Compound & Space group & Case & Theory & Remark & Result \\
\hline
Al4InSb5 & I-4 & - & DFT-r2SCAN & - & cell volume per atom 30.5 Å^3/atom \\
Tl2CdSnTe4 & I-42m & - & PBE0-1/3+SOC & - & calculated minimum direct energy gap 1.401 eV \\
TlInPd2F6 & Fm-3m & - & DFT-HSE06 & - & calculated band gap 0.00 eV \\
LaLu5WO12 & P1 & - & DFT-r2SCAN & - & static dielectric constant 24.3 \\
CuCeGe & P63/mmc & ε_biax = +1.6% in the (0001) plane & DFT-PBEsol & - & lowest optical-branch frequency at the BZ center (negative for an imaginary mode) 52.47 cm⁻¹ \\
HfRb2Br4I2 & C2/m & +1.2% strain applied along the [010] axis & DFT-r2SCAN & - & distance from I to its farthest first-shell neighbor 2.870 Å; mean lateral strain ε_lat -0.293 % \\
NaLaScNbO6 & R3 & - & DFT-HSE06 & - & formation enthalpy -3.12 eV atom⁻¹ \\
IrScSi3 & I4mm & - & PET-OMat-S (machine-learned potential) & - & G_VRH 32.67 GPa; Young's modulus E in the Hill approximation 90.33 GPa; C11 143.2 GPa; C12 118.3 GPa; C13 102.7 GPa; C33 241.3 GPa \\
PbMg2SiP4 & I-4 & - & MACE-MPA-0 (machine-learned potential) & - & B0 63 GPa \\
NiMo & Pmma & sheared by +4.5% between the [001] and [100] axes & DFT-PBEsol & - & near-Fermi-level density of states (DOS, window half-width ≈ 0.2 eV) 0.896 states/eV per atom; average electron speed at the Fermi level 3.228 10⁵ m/s; energy relative to the unstrained structure 8.589 meV atom⁻¹; shearing stress (τ) 4.748 GPa \\
In2LiSbS2 & I-4m2 & at the lattice parameters of LiIn2AsS2 & DFT-HSE06 & - & calculated band gap 0.73 eV \\
InPd5 & P-6m2 & at the lattice parameters of Ag5In & DFT-HSE06 & - & near-Fermi-level density of states (DOS, window half-width ≈ 0.2 eV) 1.005 states/eV per atom \\
PbSc2HfO6 & R3 & - & MACE-MPA-0 (machine-learned potential) & - & B0 141 GPa \\
NiPd3Fe2 & C2/m & - & PBEsol+SOC & - & net magnetization 1.27 Bohr magnetons per atom \\
GeNi3Si2 & P4mm & - & DFT-r2SCAN & - & near-Fermi-level density of states (DOS, window half-width ≈ 0.2 eV) 0.545 states/eV per atom; Drude plasma energy ħω_p averaged over directions 5.045 eV; Drude plasma frequency for light polarized in the basal plane 5.243 eV; intraband plasma energy for polarisation parallel to the c axis 4.624 eV; direction-averaged ρλ 9.652 10⁻¹⁶ Ω m²; (ρλ)_ab 8.838 10⁻¹⁶ Ω m² \\
Ru2MoSi & P4/mmm & - & DFT-r2SCAN & - & near-Fermi-level density of states (DOS, window half-width ≈ 0.4 eV) 0.554 states/eV per atom \\
SnSc2 & I4/mmm & - & DFT-PBEsol & without LO-TO splitting & highest-frequency Γ mode without LO–TO splitting 213 cm⁻¹ \\
SnCGe2 & P-4m2 & at the lattice parameters of SnSiGe2 & DFT (LDA) & doubtful & average electron speed at the Fermi level 2.992 10⁵ m/s \\
NiIr2ScB & P4/mmm & - & HSEsol & - & near-Fermi-level density of states (DOS, window half-width ≈ 0.2 eV) 0.093 states/eV per atom \\
MoZr5 & C2/m & - & DFT-r2SCAN & - & cell volume per atom 21.8 Å^3/atom \\
Al4Ni3Ru & P4/mmm & - & DFT (LDA) & doubtful: it includes the strain energy of another functional's geometry & formation enthalpy -0.67 eV atom⁻¹ \\
Cd3AsBr2Cl & Pm & - & DFT-PBEsol & - & calculated minimum direct energy gap 0.727 eV \\
PdNb2 & Fmmm & - & OFR2 & - & cell volume per atom 16.5 Å^3/atom \\
V3WN4 & Cmm2 & - & DFT-PBEsol & - & crystallographic density Dx 9.276 g cm⁻³; nearest-neighbor distance averaged over all atoms 2.067 Å; unit-cell edge length a 5.344 Å; lattice parameter b 5.514 Å; cell parameter along the c axis 4.771 Å; mean V-site bond distance (CN = 6) 2.074 Å \\